an O vacancy with added H near the interface of amorphous Al2O3 on amorphous In3GaZn2O8, 0.4 Å into the amorphous Al2O3 from interface 2 by TASK (remark: one site in one model; shallow levels aren't counted; the passivant doesn't stay bonded at the defect; a nearby site is lower; a lower state of another sort isn't counted; includes a wider rearrangement of the stack; its depth differs with its charge) -> thermodynamically stable charge state with EF at the valence band maximum of amorphous In3GaZn2O8 3 e, most stable charge state when EF lies at the CBM of a-In3GaZn2O8 1 e
gas-phase dissociative electron attachment e⁻ + V(NMe2)2 → V(NMe2) + NMe2⁻ by r²SCAN-D4//ωB97X-D3(BJ) (remark: not checked against measurements) -> thermochemical reaction threshold ΔE(0 K) 2.71 eV
MoF6 + HCOOH → Mo(HCOO)F5 + HF (gas-phase protonolysis) by transition-state theory with Eckart tunneling on PW6B95-D3(BJ)//ωB97X-D3(BJ) (ωB97X-V for some structures) (remark: the same calculation in ωB97M-V missed its lab check on rates) -> decadic logarithm of the reaction rate constant in cm³ per molecule per second at 100 °C in the high-pressure limit -20.1, decadic logarithm of the reaction rate constant in cm³ per molecule per second at 200 °C in the high-pressure limit -18.8, decadic logarithm of the reaction rate constant in cm³ per molecule per second at 300 °C in the high-pressure limit -17.9, decadic logarithm of the reaction rate constant in cm³ per molecule per second at 400 °C in the high-pressure limit -17.2
the Σ11 (995)/(-3 -3 13)[1-10] asymmetric tilt grain boundary in diamond-cubic Si by DFT-PBEsol (remark: from thin grains and few k-points, so it can be tenths of an eV off) -> energy of the highest occupied state relative to the bulk valence-band top -0.06 eV, energy of the lowest empty state relative to the bulk conduction-band edge 0.06 eV
the reaction Ru(cymene)(tmm)* → Ru(cymene)* + tmm* on Ru(0001), cymene: p-cymene, tmm: trimethylenemethane by optB88-vdW//rev-vdW-DF2 (remark: this method puts whole depositions too far uphill) -> reaction energy with each species adsorbed separately -3.09 eV
w-Al0.75Sc0.25N:B with B at 8.33% of cation sites, biaxially strained (+3%) (0001) film, single Al32Sc12B4N48 SQS, coherent polarization reversal through the layered hexagonal phase by DFT-PBEsol (remark: not checked against measurements) -> polarization reversal barrier 84.7 meV per formula unit, energy of the switched state relative to the initial state, with the dopant sites unchanged 11.2 meV per formula unit
amorphous ternary oxide containing indium and gallium in a mole ratio of 1 to 5, hydroxyl's O at interstitial H (charge +1) by LAK on r²SCAN geometries (remark: such values missed their lab check; a learned potential made the glass; some sites include a lasting rearrangement of the glass) -> site-averaged magnitude of C_Q for ¹⁷O (8 sites) 6.22 MHz, min abs(C_Q) of ¹⁷O over 8 sites 4.91 MHz, ¹⁷O C_Q magnitude (max of 8 sites) 7.38 MHz, ¹⁷O C_Q magnitude std. dev. (1σ, 8 sites) 0.90 MHz, size of the quadrupole coupling C_Q of ¹⁷O (mean over the 4 sites where it's bonded to 2 Ga) 6.61 MHz, mean magnitude of the ¹⁷O quadrupolar coupling constant C_Q over the 3 sites coordinated by 1 In and 1 Ga 5.92 MHz
diffusion of the Ni self-interstitial along the (101) twin boundary in MnP-type NiSi by DFT-r2SCAN (remark: not checked against measurements) -> Em along [010] 0.24 eV
pristine (10-10)-oriented slab of wurtzite-phase ZnO, O atom (in MoO2; bonded to Mo, and to Zn of the surface; one of 2 alike) of the adsorbed product of the step MoO2Cl* → MoO2* + Cl* (earlier: MoO2Cl2 dissociates at its bond to Cl), areal coverage of 0.75 per square nanometer by r²SCAN ΔSCF on r²SCAN+rVV10 geometries (remark: its lab check passed, but had no case like this; the product may have lower forms) -> O 1s core ionization energy (relative to the vacuum level of the surface with no adsorbate, calibrated using one experimental peak) 535.19 eV, XPS chemical shift of O 1s from the substrate component -0.28 eV, O 1s initial-state shift vs. the substrate line -0.29 eV, final-state component of the O 1s CLS (referenced to the substrate line) 0.01 eV
oxidation of the Ge-Sn bond in the GeSn cluster model GeH3-SnH3 by aqueous peracetic acid, 3 extra explicit waters, c(etchant) = 1 mol/L, oxidation in one step by ωB97M-V/SMD//B3LYP-D4 (remark: this method missed its lab check; probably too high, as this functional overestimates saddles with a long O-O bond) -> electronic energy of the transition state relative to the separated reactants (Ge-O forms, Sn-O forms, Ge-Sn breaks and O-O breaks) 94.0 kJ/mol
α-cristobalite SiO2(101) with 4.9 single silanols per nm², reaction O-H* + O-Hf(NEtMe)3* → (O)2Hf(NEtMe)2* + HNEtMe (later ligand exchange; following O-H* + Hf(NEtMe)4 → O-Hf(NEtMe)3* + HNEtMe; the grafted Hf is bonded to one O and one OH of the surface), 1.63 nm² cell by HSE06-D3(BJ)//r²SCAN+rVV10 (remark: r2SCAN+rVV10 missed its lab check on barriers) -> activation energy from an intermediate 0.03 eV, reverse barrier from the adsorbed products 0.39 eV, max(Ej − Ei) over all states i and later states j of the reaction path, including the desorbed state 0.21 eV
aqueous cleavage of the B-N bond of B(NH2)(OH)-NHB(NH2)2 (a cluster model of boron nitride) by OH⁻, explicit solvation by 3 further H2O, 1 mol dm⁻³ etchant, by an associative mechanism by ωB97M-V/C-PCM//B3LYP-D4 (remark: this method missed its lab check) -> ΔG‡ at 25 °C (maximum rise in G from the reactants or any prior minimum) 84.9 kJ mol⁻¹, log10 k (Eyring, per bond, k in s⁻¹, 25 °C, 1 M etchant) -2.1
hydroxylated m-ZrO2(-111) surface (4.5 bridging OH/nm²), reaction Ru(tmm)(CO)3 → Ru(tmm)(CO)2* + CO (Ru(tmm)(CO)3 = tricarbonyl(trimethylenemethane)ruthenium) at a full inhibitor layer of acetic acid (bound by AcOH + OH* → C2H3O2* + H2O; 4.5 per nm²), lateral cell area 1.33 nm², under 10 Pa of gas by transition-state theory on ωB97M-V//r²SCAN+rVV10 (remark: not checked against measurements; from a constrained structure, not a true saddle; the final products' energy is unknown; with estimated vibrations) -> log10(net TOF / s⁻¹) at 150 °C, without competing reactions -31.8, log10(net TOF / s⁻¹) at 250 °C, without competing reactions -25.9, log10(net TOF / s⁻¹) at 350 °C, without competing reactions -21.8
the gas-phase reaction Se(SMe)2 → Se(SMe) + SMe by r²SCAN-D4//PBE0-D3(BJ) (remark: not checked against measurements) -> bond strength as the dissociation enthalpy at T = 298 K 197.9 kJ mol⁻¹
Al(110) substrate with a pseudomorphic Ti coating, 3 ML by r²SCAN+rVV10 -> electron work function 3.36 eV, minimum first-layer–substrate Al distance 2.82 Å, magnitude of the topmost atomic layer's Hirshfeld magnetic moment per atom (spin only) 0.45 Bohr magnetons, εd − EF (top layer) 1.10 eV
amorphous ternary oxide containing gallium and zinc in a mole ratio of 1 to 1, O atom (bonded to 4 Zn; 3.97 Å from the defect) at interstitial H (charge -1; as H on metal; nearest metals Ga at 1.6 Å, Zn at 2.4 Å, Ga at 3.0 Å, Ga at 3.2 Å and Zn at 3.3 Å) by LAK on r²SCAN geometries (remark: such values missed their lab check; a learned potential made the glass; usually not the lowest form at this charge) -> ¹⁷O QCC (C_Q) -2.61 MHz